Computed values

ScNbO₄ (110) on top of cubic BN (110); r²SCAN+rVV10; work of separation: 1.78 J/m²; shortest distance across: 1.48 Å; interface dipole: -1.73 eV